{"formula": "gaseous MoCl3(OtBu)", "case": "name: (tert-butoxo)trichloromolybdenum", "xc": "ωB97X-D3(BJ)", "largest Cl-Mo-O angle [degrees]": 117}
{"formula": "gaseous MoCl3(OMe)⁺", "case": "doublet, cation of: trichloro(methoxo)molybdenum", "xc": "ωB97X-D3(BJ)", "largest Cl-Mo-O angle [degrees]": 118}